First-principles data

## RbLiIrCl6 (space group P312)
MACE-MPA-0 (machine-learned potential) results
lowest optical phonon at the zone centre (negative if imaginary): 42.89 cm⁻¹

## RuNi3Co3Al (space group R3m)
SevenNet-0 (machine-learned potential) results
lowest optical phonon at the zone centre (negative if imaginary): 94.85 cm⁻¹

## NiAl3 (space group Pmmm), -0.8% (001) biaxial strain
vdW-DF results
lowest optical phonon at the zone centre (negative if imaginary): 112.2 cm⁻¹

## MgGeTeO6 (space group P312)
PBEsol results
lowest optical phonon at the zone centre (negative if imaginary): 149.0 cm⁻¹
mean electronic relative permittivity: 3.742
long-wavelength refractive index (mean over directions): 1.935
birefringence (extraordinary less ordinary index): -0.206